DFT results

silicon-I, Mn interstitial (Mn(i)) / DFT-HSE06 / closest manganese–silicon distance, charge state +2 2.46 angstrom / closest manganese–silicon distance, charge state +1 2.40 angstrom / closest manganese–silicon distance, charge state 0 2.39 angstrom